First-principles data

CoFe (Cmme), (010) surface, 8.1 Å film
functional: MACE-MPA-0 (machine-learned potential)
surface energy: 2.33 J/m^2

platinum palladium nickel silicide (PtPd3Ni2Si3) (Amm2)
functional: MACE-MPA-0 (machine-learned potential)
volume per atom: 13.4 Å³ per atom

magnesium zinc chloride (MgZnCl4) (C2/m), ultrathin sheet, 1-layer
functional: PBE+D3(BJ)
EA: 3.31 eV

molybdenum rhenium sulfide (MoReS4) (Pm)
functional: rev-vdW-DF2
average DOS within approximately ±0.2 eV of the Fermi level: 0.483 states/eV per atom